DFT results

ωB97X-D3(BJ) gives gaseous ScCp2(SiH3) (name: bis(cyclopentadienyl)(silyl)scandium) a net Hirshfeld charge on the Sc atom of 0.39 e, a partial charge per Cp ligand (Hirshfeld) of -0.04 e and a total charge of the silyl moiety in the Hirshfeld scheme of -0.31 e. HSE06 predicts that the P_Si–P_Si complex in Si2N2O (Cmc21, No. 36) (charge -1, spin 1/2, about C1 symmetry, nucleus: P with 1 O at 1.62 Å and 1 N at 1.73 Å, part of the defect and with the most spin) (remark: this charge is never the stable one) has an atomic spin population (Voronoi partitioning) of 0.684 electrons, a local s-channel spin population (PAW-sphere projection) of 0.018 electrons, a p-orbital spin population in the atom's PAW sphere of 0.389 electrons and a Nd↑ − Nd↓ in the atom's PAW sphere of 0.011 electrons. ωB97M-V//r2SCAN+rVV10 predicts that the reaction Ga* + 3 F* + 3 Hdmae(g) → Ga vacancy + Ga(dmae)3(g) + 3 HF(g) (dmae = 2-dimethylaminoethoxide) at a top Ga atom (originally bonded to 5 F) on GaF3(01-12) at its fivefold site (2.01 nm² slab cell) (remark: r2SCAN+rVV10 missed its lab check on which materials etch) has a net reaction energy per atom removed of 3.74 eV. HSE06 on r2SCAN geometries gives an O atom (bonded to 3 Ga and 1 Zn; 2.55 Å from the defect) at an O vacancy with one H 2.9 Å away (charge -1; as H on metal; the missing O was bonded to 3 Ga; the metals nearest to the vacant site are Ga at 1.5 Å, Ga at 1.6 Å, Ga at 2.1 Å, Ga at 3.1 Å and Ga at 3.5 Å) in gallium zinc oxide (amorphous, 5 Ga per 1 Zn) (remark: such values missed their lab check; a learned potential made the glass; metals trap two of the electrons) an oxygen-17 quadrupolar coupling C_Q of 2.35 MHz.